Simulation summary

* F16 Mo1 O2 Sn3 Te3 (space group C2, #5): r2SCAN+rVV10 volumetric mass density 4.92 g/cm3, E_hull (compound itself excluded from the hull) 29 meV atom⁻¹, cohesive energy E_c 4.05 eV per atom
* BeNiF6 (space group P21/c): r2SCAN+rVV10 volumetric mass density 3.71 g/cm3, E_hull (compound itself excluded from the hull) 7 meV atom⁻¹, cohesive energy E_c 4.09 eV per atom
* ZnSnP2 (space group P-4m2): DFT-r2SCAN volumetric mass density 4.52 g/cm3, E_hull (compound itself excluded from the hull) -24 meV atom⁻¹, cohesive energy E_c 3.15 eV per atom; vs measured: ZnSnP2 (chalcopyrite, I-42d): density = 4.527 g/cm³ (X-ray)
* Nb11 Ru1 Si24 (space group C2, #5): DFT-r2SCAN volumetric mass density 5.69 g/cm3, E_hull (compound itself excluded from the hull) 135 meV atom⁻¹, cohesive energy E_c 5.65 eV per atom, DOS at E_F 0.38 per eV per atom